compound; space group; case; method; directionally averaged hole effective mass (harmonic mean) [m₀]
GaInSe2; P3m1, no. 156; -0.75% (0001) biaxial strain; GLLB-SC; 0.336